Calculated properties

Calculations on polar orthorhombic ZrO2 (space group Pca2_1) with 6.25% of the cations replaced by La and 3.12% by Mo (no applied stress, Zr29La2MoO64 quasirandom supercell (one configuration), homogeneous reversal via polar-spacer layer interchange) with LDA (remark: the same calculation in r2SCAN+rVV10 missed its lab check; real films switch at far lower fields) yield an E_c (intrinsic, max. path slope, forward) of 7.4 MV/cm and an E_c (intrinsic, max. path slope, backward) of 7.3 MV/cm. Calculations on the reactant adduct in the vapor-phase ligand-exchange step Al(C2H5)3 + SiCl(CH3)3 → Al(C2H5)2Cl + Si(CH2CH3)(CH3)3 (singlet state) with ωB97M-V//ωB97X-D3(BJ) (remark: not checked against measurements) yield a H − H(separated reactants) at 298 K of -41.5 kJ mol⁻¹. With TASK on r2SCAN geometries, we obtain for N-doped 4H-SiC (P6₃mc, 0.781% of Si sites substituted, 3.8×10²⁰ cm⁻³) (neutral dopant in a periodic supercell, quasi-cubic site with 4 C neighbors, undoped r2SCAN lattice parameters, C_s site symmetry, without SOC) (remark: not checked against measurements; another form is close in energy, and other methods may prefer it) a ratio of doped to pristine conduction band velocity where E_F would lie with one electron per dopant, corrected for the array's zone folding of 0.91, a spectral weight retained by the unfolded CB at the energy that one electron per dopant would fill it to of 83 %, a N character of the conduction band at the Fermi level corresponding to one electron per dopant of 3.3 % and a fraction of the conduction band on the replaced host atom prior to doping, at the filling level for one electron per dopant of 0.4 %. Calculations on the band of the scissor of GeH2 bonded to two Ge (one mode per cell) at the reacting site after the step Ge2H6(g) → Ge2H5* + H* (at the two atoms of one dimer (bare Ge and bare Ge)) on Si(001)-2×1 with all other surface sites capped by H (slab model with a cell area of 2.4 nm²) with PBEsol (remark: the product may have lower forms) yield a harm. freq. of 822 cm-1. Calculations on Cd substituting for Mg (Cd_Mg) in periclase (MgO) (charge 0, atom: Mg with 6 O at 2.01 to 2.11 Å, 4.2 Å from the defect) with r2SCAN yield a net Bader charge on Mg in the ground state of 1.67 e and a change in Mg Bader charge relative to the perfect crystal of 0.00 e. With r2SCAN ΔSCF, we obtain for an O atom (neighbours Ga at 1.85 Å (which has 4 O), In at 2.06 Å (4 O), In at 2.10 Å (4 O); 2.82 Å from the defect) at an O vacancy with one H 3.7 Å away (charge -1; as H on metal; the missing O was bonded to 1 In and 2 Zn; the metals nearest to the vacant site are In at 1.7 Å, Zn at 1.8 Å, Zn at 1.9 Å, Zn at 2.5 Å and Zn at 3.2 Å) in amorphous InGaZnO4 of low density (5.24 g/cm³) (remark: not checked against measurements; a learned potential made the glass; metals trap two of the electrons, and in HSE06 such forms are almost never as stable as charge +1; without the cell's charged background, about 0.2 eV higher per unit of positive charge) an oxygen 1s core-level binding energy minus its mean value in the film without defects of 0.29 eV. With binary-encounter-Bethe (BEB) theory on G0W0 levels//ωB97X-D3(BJ), we obtain for gaseous PtMe2 (name: dimethylplatinum) (remark: not checked against measurements) a total electron-impact ionization cross section at 10 eV of 0.627 Å², a total electron-impact ionization cross section at 12 eV of 1.67 Å², a total electron-impact ionization cross section at 15 eV of 3.61 Å², a total electron-impact ionization cross section at 20 eV of 7.01 Å², a total electron-impact ionization cross section at 30 eV of 11.3 Å² and a total electron-impact ionization cross section at 50 eV of 14.5 Å². Calculations on Mg on Ca's site next to a vacancy of Ca in CaF2 (space group Fm-3m) (in the lowest form on its migration path) with HSE06 (remark: not checked against measurements) yield a relaxation volume (charge state -2, electron reservoir at the VBM) of 11.4 Å³ and a relaxation volume of the defect with charge -2, electron chemical potential at the CBM of -13.0 Å³.